Computed values

HSE06 at r2SCAN's lattice gives Ag on Cd's site next to Na on Cd's site in zinc-blende CdTe (F-43m) (charge 0, Cs symmetry) a mean distance from Na to 3 Te neighbours (for the defect's Na, 64-site cell, one k-point) of 3.111 Å.